a-In-Ga-Sn-O (In:Ga:Sn = 4:1:1) containing an H_i defect, mean over sites | DD-PBE0 (remark: a learned potential made the glass; not checked against measurements; some of its traps are shallow in r2SCAN, and may ionise in a larger cell) | energy as a hydroxyl beside two trapped electrons less that as a hydride (charge -1) -0.62 eV